Calculated properties

Q: What does GGA-PBEsol give for bct Sn in I4/mmm (-1.2% biaxial strain in the (110) plane)?
A: The calculated energy gap is 0.00 eV.
In experiments on unstrained Sn (α), the band gap is 0.0 eV (0 K, direct).

Task: estimate the MACE-MPA-0 (machine-learned potential) result for rhombohedral Mg2HfGeO6 in R3.
Answer: bulk elastic modulus 150 GPa